{"formula": "K2TaNbO6", "sg": "P4/mmm, no. 123", "xc": "r²SCAN+rVV10", "calculated minimum direct band gap [eV]": 2.439}
{"formula": "Cs2RbMnO3", "sg": "P212121, no. 19", "xc": "PBE+U", "formation energy from the elements [eV atom⁻¹]": -1.61}
{"formula": "In3GaNAs3", "sg": "Pm, no. 6", "xc": "DFT (PBE)", "softest optical mode frequency at q = 0 (negative if unstable) [1/cm]": 44.53}
{"formula": "InAl3O6", "sg": "Cm, no. 8", "case": "+1% biaxial strain in the (001) plane", "xc": "PBE+D3(BJ)", "hole conductivity effective mass (directional harmonic mean) [m₀]": 2.886, "elastic strain energy [meV/atom]": 1.889, "⟨σ∥⟩ (tension positive) [GPa]": 2.836}
{"formula": "Ta2O5", "sg": "Cmmm, no. 65", "case": "+1.6% biaxial strain in the (001) plane, other dimensions held", "xc": "DFT (PBEsol)", "calculated band gap [eV]": 1.97, "experiment": "Ta2O5 (phase not stated): band gap = 4.0 eV (n-type)"}
{"formula": "B7N4P3", "sg": "R3m, no. 160", "case": "+1.5% biaxial strain in the (0001) plane", "xc": "DFT (PBEsol)", "cell parameter a [Å]": 2.884, "lattice parameter c [Å]": 49.15, "mass density [g/cm^3]": 3.161, "mean NN distance [Å]": 1.661, "minimum distance from P to its nearest neighbors [Å]": 1.828, "longest P–neighbour distance in the first coordination sphere [Å]": 1.962}
{"formula": "CdHgTe2", "sg": "P-6m2, no. 187", "case": "at 0.5 GPa", "xc": "RPBE", "remark": "doubtful", "electronic density of states near the Fermi level (within about 0.2 eV) [states/eV per atom]": 0.206}
{"formula": "GaAl2As3", "sg": "P3m1, no. 156", "case": "on the lattice of GaAl2P3", "xc": "GW (G0W0 from PBE)", "calculated minimum direct band gap [eV]": 2.356}
{"formula": "MnFeNi6", "sg": "Fm-3m, no. 225", "xc": "DFT (PBE)", "atomic volume [Å³ per atom]": 11.3}
{"formula": "GeAs2STe3", "sg": "Imm2, no. 44", "case": "at 1 GPa", "xc": "PET-OMat-S (machine-learned potential)", "atomic volume [Å³ per atom]": 27.0}
{"formula": "ScGa2BN4", "sg": "Pm, no. 6", "xc": "DFT (PBE)", "effective mass of electrons [m₀]": 0.27}
{"formula": "RuIr2Si6", "sg": "P-3m1, no. 164", "xc": "DFT (PBEsol)", "electronic density of states near the Fermi level (within about 0.2 eV) [states/eV per atom]": 0.468}
{"formula": "Ba2SrTi3O9", "sg": "Cm, no. 8", "case": "+0.75% biaxial strain in the (001) plane", "xc": "DFT (PBEsol)", "elastic strain energy [meV/atom]": 0.474, "⟨σ∥⟩ (tension positive) [GPa]": 1.209}
{"formula": "HfVNbN3", "sg": "Imm2, no. 44", "case": "at 16 GPa", "xc": "DFT (PBE)", "electronic density of states near the Fermi level (within about 0.2 eV) [states/eV per atom]": 0.470}
{"formula": "15R-SiC", "case": "+2.25% shear strain between [0001] and [11-20]", "xc": "DFT (PBEsol)", "calculated band gap [eV]": 1.70, "experiment": "unstrained SiC (15R, R3m): band gap = 3.0 eV (indirect)"}
{"formula": "Sr2ZrTiO6", "sg": "I4/m, no. 87", "xc": "DFT (PBE)", "formation energy from the elements [eV atom⁻¹]": -3.21}